Crystal, Symmetry, Theory, Remark, Energy relative to the composition-weighted average of Ni3Sn2In and Ni3Sn2Bi in their Cmcm forms [meV atom⁻¹]
Ni6Sn4InBi, Amm2, TM, doubtful: it includes the strain energy of another functional's geometry, -3.177